First-principles data

Within r2SCAN+rVV10, PdLi2I6 in P-31m, No. 162 is found to have a computed smallest direct gap of 0.24 eV.
Experimentally, MgSrF4 (Cmcm) has a density of 3.9 g/cm³ (X-ray density, X-ray powder diffraction). Within PBE0, MgSrF4 in Cmc2_1, No. 36 is found to have a computed smallest direct gap of 9.84 eV, a density of 3.85 g cm⁻³ and an energy above the lowest-energy combination of other phases of 22 meV atom⁻¹.
Within HSE, Li7Lu3Cu2As6 in P31m is found to have a computed smallest direct gap of 1.68 eV.
GeP2H2 in Fdd2 was studied in HSE, where its computed smallest direct gap equals 2.28 eV.